First-principles data

At the DFT-r2SCAN level, YTi₄N₆ (Cmcm) shows a CIELAB lightness L* of 63, a CIELAB a* of -1, a b* of -10 and a C* of 10. According to DFT-r2SCAN, Mn₂Hg₅ (P4/mbm) has an abs. cross section per particle volume (small sphere in water, 400–700 nm) of 12 μm²/μm³ and an abs. cross section per particle volume (small sphere in water, 700–1350 nm) of 3.3 μm²/μm³. At the DFT-r2SCAN level, Ba₃Ga₂Sn₂ (Immm) shows a ΔHf of -0.74 eV/atom. According to r2SCAN+U, Rb₂U(PO₄)₂ (P-3) has a volume of 18.5 Å3/atom. According to r2SCAN+rVV10, Ba₆As₃O₂ (I4/mmm) has an unscreened free-carrier plasma energy ħω_p of 1.49 eV, a minimum Drude plasma frequency over polarization directions of 0.48 eV, a lowest plasmon excitation energy of 0.92 eV, a width of the transparent window on the high-energy side of the plasmon of 0.95 eV, a solar absorptance at zero transmittance of 76 % and a T_lum (film thickness 10 nm) of 74 %. At the DFT-r2SCAN level, Sr2YOsO6 (P21/c) shows a C46 of 3.5 GPa. At the DFT-r2SCAN level, Hf₄GeAs₇ (Pm) shows a density of states at the Fermi energy including spin-orbit interaction of 0.18 per eV per atom. According to DFT-r2SCAN, SrMg₉Pd₃ (C2/m) has an EFG tensor eigenvalue Vzz for Sr of 2.62 ×10²¹ V/m², a ηQ(Sr) of 0.12, an abs(CQ) for Sr of 19.3 MHz and a position of the highest-frequency peak in the strontium NQR spectrum of 3.22 MHz.